Computed values

r2SCAN+rVV10 predicts that Ba₂FSb(022̄1) surface in R3̄m (remark: perhaps lowered by a distortion) has a surface formation energy of 0.2 J/m^2.
r²SCAN gives CoPRuSi(101) surface in Pmn2₁ (nonmagnetic calculation) a surface formation energy of 1.9 J/m^2.
r²SCAN gives AlCNSi(011̄3) surface in P3m1 (remark: may be polar) a surface formation energy of 3.0 J/m^2.
r²SCAN predicts that HfO₄Sn(102) surface in P2₁2₁2 has a surface formation energy of 1.6 J/m^2.
r²SCAN predicts that Al₃Ga₅GeO₁₄(011̄5) surface in R3 has a surface formation energy of 1.5 J/m^2.
r²SCAN predicts that lutetium oxyfluoride(0001) surface in R3̄m has a surface formation energy of 0.5 J/m^2.
r²SCAN gives the (100) surface of Mg2TiSn2Se8 in P212121 a surface formation energy of 0.2 J/m^2.
r²SCAN predicts that BrMo₃S₃(21̄1̄3) surface in R3̄ has a surface formation energy of 0.4 J/m^2.
r2SCAN+rVV10 gives the (100) surface of LiBaMgAlSiN4 in P42 (remark: perhaps lowered by a distortion) a surface formation energy of 1.5 J/m^2.
r²SCAN gives Ca₂O₈Zr₃(201) surface in P1̄ a surface formation energy of 0.9 J/m^2.
r²SCAN predicts that AgBa₂F₂Hg₂RbS₂Se₂(150) surface in C2/m has a surface formation energy of 0.3 J/m^2.
r²SCAN gives spinel zirconium(IV) nitride(100) surface a surface formation energy of 1.2 J/m^2.